According to r²SCAN+rVV10, the (101) facet of Pd₇Se₄ [P2₁2₁2, orthorhombic] (remark: perhaps lowered by a distortion) has a surface energy per unit area of 1.14 J m⁻².
According to r²SCAN+rVV10, a V_{Mn}⁰ center in MnMg₄Te₄Se [I4̄, tetragonal] (Mn-rich chemical potentials) has a ΔEf of 3.35 eV.
According to HSEsol, Zn₁₂Mg₁₁SrSe₂₄ [Pm, monoclinic] has a calculated Eg of 2.83 eV.
According to DFT (r2SCAN), the (130) facet of Hf₆CuN₄ [Cmcm, orthorhombic] has a work function φ of 3.30 eV.